At the binary-encounter-Bethe (BEB) theory on G0W0 levels//ωB97X-D3(BJ) level, gaseous AlH(NEtMe) (name: (ethylmethylamido)hydridoaluminium) (remark: not checked against measurements) shows an E(σ_max) for electron-impact ionization of 66 eV.
At the binary-encounter-Bethe (BEB) theory on G0W0 levels//ωB97X-D3(BJ) level, gaseous SnH3(NHtBu) (name: (tert-butylamido)trihydridotin) (remark: not checked against measurements) shows an E(σ_max) for electron-impact ionization of 68 eV.
According to binary-encounter-Bethe (BEB) theory on G0W0 levels//ωB97X-D3(BJ), gaseous SbI3 (name: antimony triiodide) (remark: not checked against measurements) has an E(σ_max) for electron-impact ionization of 51 eV.
According to binary-encounter-Bethe (BEB) theory on Hartree-Fock orbitals with an ωB97M-V threshold, gaseous MgCp(iPr) (name: (cyclopentadienyl)(isopropyl)magnesium) (remark: not checked against measurements) has an E(σ_max) for electron-impact ionization of 70 eV.
According to binary-encounter-Bethe (BEB) theory on G0W0 levels//ωB97X-D3(BJ), gaseous BMe(NMe3) (name: methyl(trimethylamine)boron) (remark: not checked against measurements) has an E(σ_max) for electron-impact ionization of 68 eV.
According to binary-encounter-Bethe (BEB) theory on G0W0 levels//ωB97X-D3(BJ), gaseous SeH(OSiMe3) (name: hydrido(trimethylsiloxo)selenium) (remark: not checked against measurements) has an E(σ_max) for electron-impact ionization of 70 eV.
According to binary-encounter-Bethe (BEB) theory on G0W0 levels//ωB97X-D3(BJ), gaseous ClO3 (name: chlorine trioxide) (remark: not checked against measurements) has an E(σ_max) for electron-impact ionization of 100 eV.
At the binary-encounter-Bethe (BEB) theory on G0W0 levels//ωB97X-D3(BJ) level, gaseous InMe(OtBu) (name: (tert-butoxo)(methyl)indium) (remark: not checked against measurements) shows an E(σ_max) for electron-impact ionization of 74 eV.
According to binary-encounter-Bethe (BEB) theory on G0W0 levels//ωB97X-D3(BJ), gaseous P2H4 (name: diphosphane) (remark: not checked against measurements) has an E(σ_max) for electron-impact ionization of 58 eV.
At the binary-encounter-Bethe (BEB) theory on Hartree-Fock orbitals with an ωB97M-V threshold level, gaseous Mg(OH)(hfac) (name: (hexafluoroacetylacetonato)(hydroxo)magnesium) (remark: not checked against measurements) shows an E(σ_max) for electron-impact ionization of 108 eV.
At the binary-encounter-Bethe (BEB) theory on G0W0 levels//ωB97X-D3(BJ) level, gaseous SiPh (name: phenylsilicon) (remark: not checked against measurements) shows an E(σ_max) for electron-impact ionization of 65 eV.
According to binary-encounter-Bethe (BEB) theory on G0W0 levels//ωB97X-D3(BJ), gaseous (COF)2 (name: oxalyl fluoride) (remark: not checked against measurements) has an E(σ_max) for electron-impact ionization of 110 eV.
At the binary-encounter-Bethe (BEB) theory on G0W0 levels//ωB97X-D3(BJ) level, gaseous Si(CF3)F (name: fluoro(trifluoromethyl)silicon) (remark: not checked against measurements) shows an E(σ_max) for electron-impact ionization of 104 eV.
At the binary-encounter-Bethe (BEB) theory on G0W0 levels//ωB97X-D3(BJ) level, gaseous SiH(NHMe) (name: hydrido(methylamido)silicon) (remark: not checked against measurements) shows an E(σ_max) for electron-impact ionization of 64 eV.
At the binary-encounter-Bethe (BEB) theory on G0W0 levels//ωB97X-D3(BJ) level, gaseous PhCF3 (name: trifluoromethylbenzene) (remark: not checked against measurements) shows an E(σ_max) for electron-impact ionization of 87 eV.
According to binary-encounter-Bethe (BEB) theory on G0W0 levels//ωB97X-D3(BJ), gaseous SiCl(OH)2 (name: chlorodihydroxosilicon) (remark: not checked against measurements) has an E(σ_max) for electron-impact ionization of 78 eV.